DFT results

PET-OMat-S (machine-learned potential) gives AgBi3S6 (space group P-1) (+0.8% uniaxial strain along [010]) a cell volume per atom of 25 A^3/atom.

DFT-HSE06 gives monoclinic ZnAl2SiN4 (space group Pm) a theoretical minimum vertical band gap of 3.911 eV.

DFT (LDA) gives ZnTl2SnAs4 (space group I-42m) a minimum optical phonon frequency ω_min at the Γ point (imaginary modes negative) of 40.29 cm⁻¹.

DFT-HSE06 predicts that MoNb5N6 (space group P-62m) has a cell volume per atom of 10 A^3/atom.

DFT-HSE06 predicts that AgCuGa2Se4 (space group I-42m) has a cell volume per atom of 24 A^3/atom.

DFT-r2SCAN predicts that orthorhombic Ba4SeTe3 (space group Cmmm) (-0.8% biaxial strain in the (001) plane) has a minimum optical phonon frequency ω_min at the Γ point (imaginary modes negative) of 43.50 cm⁻¹, an ε∞ (isotropic average) of 5.230 and a static refractive index n(0) averaged over directions of 2.287.

PET-OMat-S (machine-learned potential) predicts that tetragonal Cu2HgO4 (space group I4_1/amd) has a cell volume per atom of 13 A^3/atom.

DFT-PBEsol gives rhombohedral HgAsP (space group R3m) an enthalpy of formation of 0.1 eV per atom.

r2SCAN+rVV10+SOC gives pyrite-type PbO2 (space group Pa-3) (+3% shear strain between [110] and [001]) a total energy per atom referenced to zero strain of 2.736 meV atom⁻¹ and a stress in shear of 2.298 GPa.

DFT-r2SCAN gives Ca3Al2Se6 (space group R3) an enthalpy of formation of -1.6 eV per atom.

PET-OMAD-S (machine-learned potential) gives trigonal Y2ZrN3 (space group P-3m1) (at 8 GPa) (remark: without LO-TO splitting) an ω_max(Γ) of 544 cm⁻¹.

AM05+SOC gives V4In3 (space group P6/mmm) (remark: not the ground state; doubtful) an average DOS within approximately ±0.2 eV of the Fermi level of 1.123 states/eV per atom.

DFT-r2SCAN predicts that cubic FeRhCoSi (space group F-43m) (+2% uniaxial strain along [001]) has a ρ of 8.357 g/cc, a mean nearest-neighbour distance of 2.513 Å, a minimum first-shell distance around Si of 2.513 Å, a maximum first-shell bond length around silicon of 2.513 Å and a mean transverse normal strain of -0.803 %.

PET-OMAD-S (machine-learned potential) gives Ba2NCl (space group R-3m) a minimum optical phonon frequency ω_min at the Γ point (imaginary modes negative) of 63.84 cm⁻¹.

MACE-MPA-0 (machine-learned potential) predicts that trigonal Cd9InSb2 (space group P-3m1) has a cell volume per atom of 25 A^3/atom.

HSE06+D3(BJ) gives trigonal ZrTiSnS6 (space group P3m1) a theoretical energy gap of 1.1 eV.